DFT results

Compound, Space group, Case, Functional, Remark, Result
ordered In0.25Al0.75As, "P-43m, no. 215", "Cu interstitial defect (Cu_{i}), ordered phase of the alloy, optimal growth conditions for incorporation, Cu chemical potential 0 eV relative to its elemental reference", r²SCAN with HSE06 band edges, a lower state may be missing; not checked against measurements, E_form at the VBM (q = +1) 0.28 eV; E_form at the VBM (q = 0) 2.24 eV; E_form at the VBM (q = -1) 4.24 eV; formation energy with the Fermi level at midgap 1.35 eV
ordered Ga0.875Al0.125As, "F-43m, no. 216", "Ti interstitial defect (Ti_{i}), ordered phase of the alloy, optimal growth conditions for incorporation, Ti chemical potential -1.32 eV relative to its elemental reference", r²SCAN with HSE06 band edges, a lower state may be missing; not checked against measurements, E_form at the VBM (q = +3) 1.61 eV; E_form at the VBM (q = +2) 1.51 eV; E_form at the VBM (q = +1) 2.00 eV; formation energy with the Fermi level at midgap 2.74 eV
ordered Ga0.75Al0.25P, "P-43m, no. 215", "substitutional Sn on the Al site (SnAl), atomically ordered alloy, growth limit most favourable to defect formation, tin and aluminum chemical potentials of 0 and -1.39 eV, respectively, measured from the elements", r²SCAN with HSE06 band edges + a hydrogenic model with r²SCAN's band mass, not checked against measurements, E_form at the VBM (q = 0) 1.41 eV
ZnInGaO4 (indium gallium zinc oxide), "R3m, no. 160", "substitutional Ir on the In site (IrIn), Δμ_i = 0 for all elements, relative to the elemental phases", HSE06, a hybrid suits this metal reservoir poorly; not checked against measurements, E_form at the VBM (q = +3) -0.15 eV; E_form at the VBM (q = +2) -0.14 eV
tetragonal zirconium dioxide, -, "substitutional B on the Zr site (BZr), growth conditions Δμ_B = 0 eV and Δμ_Zr = 0 eV, measured from the elemental solids or gases", r²SCAN with HSE06 band edges, not checked against measurements, E_form at the VBM (q = 0) 7.78 eV
normal spinel magnesium aluminate, -, "substitutional P on the Mg site (PMg), at the chemical-potential limit giving the lowest formation energy, Δμ(P) = 0 eV, Δμ(Mg) = -2.57 eV (elemental references)", r²SCAN with HSE06 band edges, not checked against measurements, E_form at the VBM (q = +2) -3.62 eV; E_form at the VBM (q = +1) 0.11 eV; E_form at the VBM (q = 0) 5.21 eV; E_form at the VBM (q = -1) 10.90 eV
ordered In0.25Al0.75P, "P-43m, no. 215", "substitutional Li on the In site (LiIn), atomically ordered alloy, growth limit most favourable to defect formation, lithium and indium chemical potentials of -1.19 and -0.64 eV, respectively, measured from the elements", r²SCAN with HSE06 band edges + a polaron self-interaction correction, not checked against measurements, E_form at the VBM (q = -1) 3.19 eV
ordered Mg0.5Zn0.5O, "Pmc21, no. 26", "substitutional Rh on the Zn site (RhZn), atomically ordered alloy, growth limit most favourable to defect formation, rhodium and zinc chemical potentials of 0 and -1.69 eV, respectively, measured from the elements", r²SCAN with HSE06 band edges, the host itself is unstable; the chemical potentials are unsure; not checked against measurements, E_form at the VBM (q = +1) 0.07 eV; E_form at the VBM (q = 0) 2.20 eV; E_form at the VBM (q = -1) 6.22 eV; formation energy with the Fermi level at midgap 2.00 eV